Within ωB97X-D3(BJ), gas-phase ligand exchange between RuCl4 and BH3 to form RuHCl3 and BH2Cl (remark: a ground state's spin is unsure) is found to have a distance between the newly bonded Ru and H atoms in the first product of 1.52 Å, a Ru-H Mayer BO (bond formed, product 1) of 0.95 and a Hirshfeld charge q(Ru) in the first product of 0.44 e.